DFT results

At the r²SCAN level, Mg3MoN3 (Cmcm) (at 600 K) shows a frequency below which heat is carried in 100 nm grains (50%) of 98 cm-1 and a frequency below which heat is carried in 100 nm grains (90%) of 321 cm-1.
According to r²SCAN, Ta2Si (ditantalum silicide) (I4/mcm) (at 300 K) has a frequency below which heat is carried (50%) of 106 cm-1 and a frequency below which heat is carried (90%) of 145 cm-1.
According to HSE06 + SOC, electron carriers in Ga2Se2S (Cc) has a Seebeck coefficient at 900 K (doping 1e+18 per cm³) of -453 μV/K, a Seebeck coefficient at 900 K (doping 1e+19 per cm³) of -261 μV/K and a Seebeck coefficient at 900 K (doping 1e+20 per cm³) of -112 μV/K.
According to r²SCAN, Ge2ON2 (Cmc21) has a rms displacement at 298 K (N, a) of 0.094 Å, a rms displacement at 298 K (N, b) of 0.071 Å and a rms displacement at 298 K (N, c) of 0.066 Å.